Calculated properties

- amorphous In-Ga-Zn oxide (In:Ga:Zn = 3:1:1), O atom (neighbours Ga at 1.82 Å (which has 4 O), In at 2.09 Å (6 O), In at 2.09 Å (5 O)), defect-free, quenched sample 7, 1 eV broadening, energy scale calibrated to ZnO's measured peak: LAK with a full core hole on r2SCAN geometries (remark: not checked against measurements; a learned potential made the glass) σ_peak (O K-edge absorption, 1st of 2 peaks) 1.07 Mb, σ_abs at O K-edge peak 2 of 2 0.87 Mb